At the RPBE on r2SCAN geometries level, interstitial Cr diffusion in iridium monosilicide (space group Pnma) (axes b < a < c) (remark: not checked against measurements) shows a migration energy along [010] of 1.79 eV, a barrier to migration parallel to the (100) plane of 1.81 eV, a migration barrier in all three dimensions of 1.99 eV and a solution energy at the highest saddle point, relative to bulk Cr of 3.52 eV.
At the HSE06 ΔSCF on r2SCAN+rVV10 geometries level, a surface O atom (bonded to Ga and In, and to Ta of the adsorbate; 0.4 Å below the adsorbate-free surface's top heavy atom) beside the adsorbed product of the step O-Ta(NtBu)(NEt2)2* + H2O → O-Ta(NtBu)(NEt2)(OH)* + HNEt2 (earlier: Ta(NtBu)(NEt2)3 binds at O-H and loses NEt2 as HNEt2) on a-InGaZnO₄ functionalized with OH at 6.9 groups/nm² (coverage 0.86 per nm²) (remark: its lab check passed, but had no case like this; one small patch, and a learned potential made the glass; the surface is metastable, as it has a lower form; the product may have lower forms) shows an O 1s core ionization energy (relative to the vacuum level of the surface with no adsorbate, calibrated using one experimental peak) of 535.13 eV and an O 1s binding energy shift relative to the substrate peak of 0.59 eV.
At the LAK on r2SCAN geometries level, a Ga atom (bonded to 4 O at 1.84 to 1.86 Å) (the higher in coupling of 2 such) in amorphous-phase Ga₂O₃ (defect-free, quenched sample 8) (remark: such values missed their lab check; a learned potential made the glass) shows a ⁷¹Ga quadrupole coupling C_Q (eQV_zz/h) of 6.5 MHz.
At the r²SCAN level, an O atom (bonded to 2 In and 1 Ga; 2.59 Å from the defect) at an O vacancy (charge +2; the missing O was bonded to 2 In and 2 Ga; nearest metals In at 2.0 Å, Ga at 2.3 Å, Ga at 2.4 Å, In at 2.5 Å and In at 3.5 Å) in amorphous In-Ga-O with In:Ga = 1:2 (remark: such values missed their lab check; a learned potential made the glass) shows a nuclear quadrupole coupling constant C_Q of ¹⁷O of 6.06 MHz and a η (EFG) of 0.27.
According to harmonic transition-state theory on optB88-vdW//rev-vdW-DF2, CNH₂* → NH₂* + C* on Co/Si-terminated CoSi₂(110) (remark: the same calculation in rev-vdW-DF2 missed its lab check on barriers) has a log10 k_fwd (s⁻¹) at 200 °C of -3.2, a log10 k_fwd (s⁻¹) at 300 °C of -0.4, a log10 k_fwd (s⁻¹) at 400 °C of 1.5 and a log10(k_rev/s⁻¹) at 300 °C, per site at unit coverages of -3.2.
At the ωB97X-D3(BJ) level, gaseous Sc(iPr)Cl2⁻ (doublet, rearranged, anion of: dichloro(isopropyl)scandium) shows a zero point energy (ZPE) of 2.523 eV.
At the r2SCAN+rVV10 level, a slab model of the monoclinic Hf₀.₅Zr₀.₅O₂ (001) surface (P21/c, free-standing, 6 cation layers) (Hf and Zr in alternate planes, 2×1 cell, bare, doped with 1 Ti for Hf per 53 Å² cell, dopants in the middle layers) (remark: not checked against measurements) shows a mean doping-induced bond-vector change in cation layer 1 from the face with the higher pre-doping vacuum level of 0.08 Å, a mean doping-induced bond-vector change in cation layer 2 from the face with the higher pre-doping vacuum level of 0.12 Å, a mean doping-induced bond-vector change in cation layer 3 from the face with the higher pre-doping vacuum level of 0.14 Å, a mean doping-induced bond-vector change in cation layer 4 from the face with the higher pre-doping vacuum level of 0.04 Å, a mean doping-induced bond-vector change in cation layer 5 from the face with the higher pre-doping vacuum level of 0.01 Å and a mean doping-induced bond-vector change in cation layer 6 from the face with the higher pre-doping vacuum level of 0.01 Å.
At the HSE level, the Fe_Ga-Si_Ga complex in hexagonal gallium(III) nitride (charge +1, spin 5/2, about C1 symmetry, nucleus: Fe with 4 N at 1.95 to 2.03 Å, part of the defect and with the most spin) shows a Voronoi atomic spin population ρ of 4.142 electrons, a Ns↑ − Ns↓ in the atom's PAW sphere of 0.018 electrons, an integrated p spin density inside the atomic PAW sphere of 0.090 electrons and a d-projected spin magnetization within the atom's PAW sphere of 3.940 electrons.
According to r²SCAN, a Ga atom (bonded to 4 O; 2.99 Å from the defect) at interstitial H (charge -1; as a hydroxyl; nearest metals Ga at 2.5 Å, Zn at 2.5 Å, Zn at 2.5 Å, Ga at 3.0 Å and Ga at 3.0 Å) in amorphous Ga-Zn-O with Ga:Zn = 2:1 (remark: not checked against measurements; a learned potential made the glass; metals trap two of the electrons; includes a lasting rearrangement of the glass; without the cell's charged background, about 0.2 eV higher per unit of positive charge; with the core hole its sign may differ) has an initial-state Ga 1s core-level shift (CLS) from the mean Ga binding energy in the defect-free film of -0.32 eV and a change in the atom's initial-state Ga 1s binding energy on introducing the defect of 0.03 eV.
At the PBE0-D3(BJ)/SMD//B3LYP-D4 level, Si-Si scission by HF(aq) (Si model cluster: SiH(SiH₃)₂-SiH₃) (2 further explicit waters, etchant at 1 mol/L, direct path with no adduct) (remark: this method missed its lab check) shows a largest free energy barrier at 25 °C measured from the reactants or any preceding minimum of 137.8 kJ/mol and a log10 of the per-bond transition state theory rate in s⁻¹ at 25 °C in 1 M etchant of -11.3.
According to r2SCAN ΔSCF, a Zn atom (neighbours O at 1.91, 1.91 and 2.09 Å; H at 1.64 Å; nearest metal Zn at 3.05 Å; 1.64 Å from the defect) at interstitial H (charge -1; as H on metal; nearest metals Zn at 1.6 Å, In at 1.9 Å, In at 2.8 Å, Ga at 3.1 Å and In at 3.4 Å) in amorphous 3:2:1 indium-gallium-zinc oxide (remark: not checked against measurements; a learned potential made the glass; usually not the lowest form at this charge; includes a lasting rearrangement of the glass; without the cell's charged background, about 0.2 eV higher per unit of positive charge) has a Zn 2p core-level binding energy shift relative to the Zn average in the defect-free film of -0.03 eV.
According to RPBE//rev-vdW-DF2, the reaction TiCl4(g) + 7/4 N2H4(g) → TiN(s) + 3/4 N2(g) + 4 HCl(g) + NH3(g) (remark: this method missed its lab check, putting depositions too far uphill) has a reaction energy from total electronic energies of 0.12 eV, a reaction free energy at 200 °C with each gas at 1 bar of -2.20 eV, a reaction free energy at 300 °C with each gas at 1 bar of -2.58 eV and a reaction free energy at 400 °C with each gas at 1 bar of -2.96 eV.
According to optB88-vdW//rev-vdW-DF2, Ru(CH2CHCHCH2)(PhEt) adsorbed on Ru(0001) precovered with 7.5 CO per nm² (1.59 nm² cell, PhEt: ethylbenzene) (remark: the same calculation in rev-vdW-DF2 missed its lab check on clean surfaces; an adsorbate's ring lies on the surface, and has nearly left its metal; an adsorbed state may be short-lived; a bond is so stretched that an adsorbate may be little more than its pieces) has a ΔΔE_ads vs. clean surface (positive = weaker binding) of 1.51 eV.
According to PBEsol ΔSCF on r2SCAN+rVV10 geometries, a surface Hf atom (bonded to 3 O and 2 F, and to F of the adsorbate; 3.4 Å below the adsorbate-free surface's top heavy atom) beside reacted NF3 (split into NO (with O from the slab, with no bond to the surface) and 3 × F (on Hf)) on amorphous HfO2 with 6.7 F per nm² (coverage 0.84 per nm²) (remark: its lab check passed, but had no case like this; one small patch, and a learned potential made the glass; the surface is metastable, as it has a lower form; its calibration, in a metal, may not carry over; other products may be lower; less sure for a transition metal in a compound) has a Hf 4f7/2 core ionization energy (relative to the vacuum level of the surface with no adsorbate, calibrated using one experimental peak) of 22.63 eV.
At the GGA-PBEsol level, the band of the antisymmetric N-C stretch of CH3 bonded to N (one mode per cell) at the reacting site after the step SiMe3(NMe2) → SiMe3* + NMe2* on Al(111) (clean) (1.1 nm² cell) (remark: the product may have lower forms) shows an avg. bond length (stretching bonds) of 1.443 Å.
According to optB88-vdW//rev-vdW-DF2, Al(N(CH3)2)3 adsorbed on Al-terminated θ-CuAl2(001) precovered with 3.3 (Cp) per nm² (1.83 nm² cell) (remark: the same calculation in rev-vdW-DF2 missed its lab check on clean surfaces) has an adsorption energy, with more negative values meaning stronger binding of -1.18 eV.
According to GGA-PBEsol, the band of the twist of CH2 bonded to two C (the higher in wavenumber of 2 such; one mode per cell) at the reacting site after the step O-H* + SiMe3(NC4H8) → O-SiMe2(NC4H8)* + CH4 on α-cristobalite SiO2(101) with 4.9 single silanols per nm² (1.6 nm² cell) (remark: such values missed their lab check in r2SCAN+rVV10; the product may have lower forms) has a harmonic frequency of 1214 1/cm.
At the HSE06-D3(BJ)//r2SCAN+rVV10 level, the etch step (*Ge)(*Si)(*SiF)GeF + H(g) → (*Ge)(*Si)GeHF + *SiF• (H• breaking the Ge-Si dimer bond, from the Ge side) on Si₀.₅Ge₀.₅(100)-2×1 with one F saturating the dangling bond of each dimer atom (at a site with one Ge that starts bonded to F at 1.75, Si at 2.40, Si at 2.47 and Ge at 2.44 Å, whose 2.47 Å bond breaks, 1.22 nm² cell) (remark: not checked against measurements; one random arrangement of the alloy) shows a ΔE_rxn (separated reactants → product, best site found) of -1.37 eV.
At the LC-ωPBE-D3(BJ)/SMD//B3LYP-D4 level, the wet acid-etch step hydrolysing the Ti-O bond of TiF₃-OSi(OH)₃, a cluster model of Ti silicate, with H₃O⁺ in water (3 further explicit waters, etchant at 1 mol/L, hydrolysis) (remark: this method missed its lab check; the metal has fewer neighbors than in many solids, so may react far more easily than its film; the metal may hold too few waters; ωB97M-V's barriers on metals are below measured ones; forms with a further bridge, which can be much lower, were left out) shows a largest free energy barrier at 25 °C measured from the reactants or any preceding minimum of 50.1 kJ/mol and a log10 of the per-bond transition state theory rate in s⁻¹ at 25 °C in 1 M etchant of 4.0.
According to rev-vdW-DF2, the reaction Ni(iPr-dad)2(g) → Ni(s) + 8 C(s) + 2 N2(g) + 8 CH4(g) (iPr-dad: 1,4-diisopropyl-1,4-diazabutadiene) (remark: this method missed its lab check, putting depositions too far uphill) has a reaction energy from total electronic energies of -4.50 eV, a reaction free energy at 200 °C with each gas at 1 bar of -11.27 eV, a reaction free energy at 300 °C with each gas at 1 bar of -12.51 eV and a reaction free energy at 400 °C with each gas at 1 bar of -13.73 eV.
At the LAK on r2SCAN geometries level, an O atom (neighbours In at 2.06 Å (which has 5 O), In at 2.09 Å (6 O), In at 2.09 Å (6 O); 2.95 Å from the defect) at an O vacancy (charge 0; the missing O was bonded to 4 In; nearest metals In at 1.7 Å, In at 2.0 Å, In at 2.5 Å, In at 2.9 Å and Zn at 3.7 Å) in amorphous 10:1:1 indium-gallium-zinc oxide (remark: such values missed their lab check; a learned potential made the glass) shows a nuclear quadrupole coupling constant C_Q of ¹⁷O of 4.36 MHz and a η (EFG) of 0.77.
According to r2SCAN+rVV10, Al_2/TiO₂(110) (rutile, clean surface) (remark: depends on the slab's thickness; this method missed its lab check; reactions weren't searched for, so a lower one may exist) has an energy of a surface-bond-breaking form relative to the ground-state intact form of 0.97 eV.
At the LC-ωPBE-D3(BJ)/SMD//B3LYP-D4 level, the aqueous cleavage of the Si-Si bond of SiHF-Si on an edge of a ten-atom silicon cage capped with H, as on a (100) face (a cluster model of silicon), by HF with H₃O⁺ (3 further explicit waters, etchant at 1 mol/L, its parts already together, associative path) (remark: this method missed its lab check; B3LYP-D4 and ωB97M-V disagree, so the saddle may be misplaced) shows a largest free energy barrier at 25 °C measured from the reactants or any preceding minimum of 118.9 kJ/mol and a log10(k_Eyring/s⁻¹) per bond at 25 °C with 1 mol/L pre-associated etchant of -8.0.
According to G0W0@ωB97X-D3(BJ)//ωB97X-D3(BJ), gaseous ZnMe(tBu) (name: (tert-butyl)(methyl)zinc) (remark: not checked against measurements) has a negative of the energy of occupied level 2 relative to vacuum, counted from the highest, degenerate levels grouped of 10.8 eV, a negative of the energy of occupied level 3 relative to vacuum, counted from the highest, degenerate levels grouped of 11.5 eV, a negative of the energy of occupied level 4 relative to vacuum, counted from the highest, degenerate levels grouped of 13.0 eV, a negative of the energy of occupied level 5 relative to vacuum, counted from the highest, degenerate levels grouped of 13.3 eV, a negative of the energy of occupied level 6 relative to vacuum, counted from the highest, degenerate levels grouped of 13.5 eV and a negative of the energy of occupied level 7 relative to vacuum, counted from the highest, degenerate levels grouped of 14.8 eV.